| compound | space group | method | shear modulus μ [GPa] | modulus of elasticity in tension [GPa] | Poisson coefficient | D_calc [g cm⁻³] | incompressibility K [GPa] | A_U | lab value |
|---|---|---|---|---|---|---|---|---|---|
| olivine MgCoSiO4 | - | r2SCAN+U | 70.4 | 181 | 0.29 | 3.97 | 139 | 0.31 | - |
| ordered ReSe0.5S1.5 | P-1 | r2SCAN+rVV10 | 36.9 | 91.0 | 0.23 | 7.93 | 36.0 | 9.3 | - |
| LaPt3 | R-3m | DFT-r2SCAN | 56.6 | 153 | 0.35 | 15.6 | 171 | 0.26 | - |
| Ca3Au8Sn | R3m | DFT-r2SCAN | 21.0 | 58.5 | 0.39 | 12 | 90.9 | 0.63 | - |
| Sc5PtZn4 | P4/mmm | DFT-r2SCAN | 50.6 | 128 | 0.27 | 6.18 | 91.7 | 1.0 | - |
| KMnCl3 | P4/mbm | r2SCAN+U | 17.3 | 44.5 | 0.28 | 2.66 | 34.2 | 0.10 | KMnCl3 (tetragonal perovskite): density 2.67 g/cm³ (flotation in toluene) |
| TaTe4 | P4/ncc | r2SCAN+rVV10 | 26.0 | 64.9 | 0.25 | 7.76 | 42.8 | 1.2 | - |
| Mg4RhPt | C2/m | DFT-r2SCAN | 42.3 | 106 | 0.25 | 6.36 | 62.1 | 3.6 | - |
| Ba2Sr2Mg | I4/mmm | DFT-r2SCAN | 7.5 | 18.6 | 0.25 | 2.94 | 12.3 | 0.70 | - |
| Ba2Cu3ZnF14 | C2/c | DFT-r2SCAN | 25.1 | 67.6 | 0.35 | 5.23 | 71.6 | 0.82 | - |
| Mn4Fe2Ga3 | P-3m1 | DFT-r2SCAN | 45.3 | 118 | 0.30 | 7.34 | 96.3 | 7.7 | - |
| SrAlON | Pca21 | DFT-r2SCAN | 54.8 | 142 | 0.29 | 4.22 | 114 | 0.39 | - |
| Fe3Ni13 | P-6m2 | DFT-r2SCAN | 102 | 264 | 0.29 | 8.97 | 211 | 0.20 | - |
| Y2MgNi2 | Cmmm | DFT-r2SCAN | 28.8 | 75.3 | 0.31 | 5.09 | 65.1 | 0.57 | - |
| CeCo4B4 | P42/nmc | DFT-r2SCAN | 106 | 276 | 0.30 | 7.83 | 231 | 0.95 | - |
| Zn(NH3)CO3 | Pna21 | r2SCAN+rVV10 | 10.2 | 27.1 | 0.32 | 2.59 | 22.8 | 1.7 | - |